Computed values

Hf3ReSi3 (space group No. 63) / the RPA on the rivals' mixture (on r²SCAN's orbitals) / E_RPA(compound) − E_RPA(competing phases) 74 meV per atom
Ag3RhF6 (space group No. 12) / the RPA on the rivals' mixture (on r²SCAN's orbitals) / E_RPA(compound) − E_RPA(competing phases) -41 meV per atom
BaMgO2 (space group No. 152) / the RPA on the rivals' mixture (on r²SCAN's orbitals) / E_RPA(compound) − E_RPA(competing phases) 67 meV per atom
Sr3Pd4H12 (space group Im-3m) / the RPA on the rivals' mixture (on r²SCAN's orbitals) / E_RPA(compound) − E_RPA(competing phases) 30 meV per atom
LaGa6 (space group C2/m) / the RPA on the rivals' mixture (on r²SCAN's orbitals) / E_RPA(compound) − E_RPA(competing phases) -28 meV per atom
ScHf3N5 (space group No. 8) / the RPA on the rivals' mixture (on r²SCAN's orbitals) / E_RPA(compound) − E_RPA(competing phases) 46 meV per atom
Sr2ScW2N6 (space group No. 139) / the RPA on the rivals' mixture (on r²SCAN's orbitals) / E_RPA(compound) − E_RPA(competing phases) 62 meV per atom
ErTmAu2 (space group No. 225) / the RPA on the rivals' mixture (on r²SCAN's orbitals) / E_RPA(compound) − E_RPA(competing phases) 15 meV per atom
ZrSn3O8 (space group P21212) / the RPA on the rivals' mixture (on r²SCAN's orbitals) / E_RPA(compound) − E_RPA(competing phases) 38 meV per atom
Sn(CO3)2 (space group No. 14) / the RPA on the rivals' mixture (on r²SCAN's orbitals) / E_RPA(compound) − E_RPA(competing phases) 81 meV per atom
Hf3ZrN4 (space group No. 221) / the RPA on the rivals' mixture (on r²SCAN's orbitals) / E_RPA(compound) − E_RPA(competing phases) 47 meV per atom
NiGe2 (space group No. 64) / the RPA on the rivals' mixture (on r²SCAN's orbitals) / E_RPA(compound) − E_RPA(competing phases) 86 meV per atom
CuScHf2N4 (space group No. 164) / the RPA on the rivals' mixture (on r²SCAN's orbitals) / E_RPA(compound) − E_RPA(competing phases) 18 meV per atom
CdZn3Sn4N8 (space group No. 115) / the RPA on the rivals' mixture (on r²SCAN's orbitals) / E_RPA(compound) − E_RPA(competing phases) 66 meV per atom
Ag2O3 (space group No. 43) / the RPA on the rivals' mixture (on r²SCAN's orbitals) / E_RPA(compound) − E_RPA(competing phases) 113 meV per atom
RbThS2 (space group No. 166) / the RPA on the rivals' mixture (on r²SCAN's orbitals) / E_RPA(compound) − E_RPA(competing phases) 65 meV per atom